Simulation summary

* tetragonal VOF (space group P4₁2₁2, No. 92), (0 0 1)-oriented surface, 9.1 Å slab: HSE electron affinity 3.13 eV
* cubic niobium oxide NbO (space group Pm3̄m, No. 221), Rh substituting for Nb, site fraction 1/12: r²SCAN lattice constant a 4.215 Å, mean distance from the doped site to its 4 nearest neighbours 2.179 Å, change in volume per atom -0.165 %
* monoclinic intermetallic Pd₇Au₃ (space group C2/m, No. 12), (1 0 0)-oriented surface, 14.0 Å slab: r²SCAN work function 5.04 eV
* SnMoO4 (space group I41md): GGA-PBEsol (remark: not the ground state) calculated band gap 0.00 eV
* orthorhombic indium aluminum gallium antimonide InAl₂Ga₂Sb₅ (space group Imm2, No. 44): GGA-PBEsol formation energy -0.10 eV/atom
* rhombohedral intermetallic CoPt₃Cu₃ (space group R3m, No. 160), (112̄0)-oriented surface, 4.0 Å slab: GGA-PBEsol net magnetic moment 0.41 μB/atom
* rhombohedral KAcSeTe (space group R3m, No. 160): PET-OMat-S+D3(BJ) (machine-learned potential) volume 35.7 Å³/atom
* trigonal Ba₂SrFe₂PbO₉ (space group P3̄m1, No. 164): TM (remark: doubtful: it includes the strain energy of another functional's geometry) formation energy -1.99 eV/atom